Q: What does HISS give for F on O's site in amorphous In-Ga-Zn oxide (In:Ga:Zn = 1:3:2) (at an O site originally bonded to Ga at 1.85 Å, In at 2.09 Å, In at 2.09 Å) (remark: a learned potential made the glass; not checked against measurements; one site in one model)?
A: The reaction energy for filling the oxygen vacancy with ½F₂ (charge state 0 → +1, Fermi level at the CBM, negative if favorable) is -3.99 eV and the reaction energy for filling the oxygen vacancy with ½F₂ (charge state +2 → +1, Fermi level at the CBM, negative if favorable) is -4.72 eV.

Task: estimate the harmonic transition-state theory on RPBE//rev-vdW-DF2 result for the reaction Ru(cymene)(chd)* → Ru(cyclo[C(CH(CH3)2)CHCHC(CH2)CHCH])(chd)* + H* on Ru(0001) (chd: 1,3-cyclohexadiene, cymene: p-cymene) (remark: the reactant is unbound in this method, so this means little).
Answer: log10 of the forward rate constant in s⁻¹ at 200 °C 9.8, log10 of the forward rate constant in s⁻¹ at 300 °C 10.4 and log10 of the forward rate constant in s⁻¹ at 400 °C 10.8

Q: What does r2SCAN-D4//ωB97X-D3(BJ) give for the gas-phase ion-pair formation e⁻ + MeNHNH2 → CH3NHNH⁺ + H⁻ + e⁻ (parent molecule: methylhydrazine) (remark: not checked against measurements)?
A: The thermochemical threshold at 0 K is 9.65 eV.

Task: estimate the r2SCAN meta-GGA result for Si solute at the Σ3 (111)[11̄0] STGB in fcc Ir (one solute per 0.77 nm² of boundary area) (remark: not checked against measurements).
Answer: FS segregation energy with the solute staying at the site exposed by cleavage, substitutional site in bulk Ir as zero (negative = bound) -0.73 eV